1. Ti<sub>3</sub>NbMoAl (I4/mmm): DFT-HSE06 V/N 16.4 Å³/atom
2. ZrNiAgAl (P-3m1): DFT-HSE06 V/N 16.5 Å³/atom